HSE03 gives Ba3FeSn2O9 (space group P-3m1) a largest spin moment on one atom of 3.775 μB.
PBEsol gives OsClBr3 (space group Cc) a largest spin moment on one atom of 1.335 μB.